GGA-PBEsol predicts that Sn substituting for In (site 4 of 5) in In5AlN6 [P3m1] (20% Sn) has a lattice constant a of 3.470 Å, a lattice constant c of 17.00 Å, a mean distance from the doped site to its 4 nearest neighbours of 2.133 Å and a change in volume per atom of 1.332 %.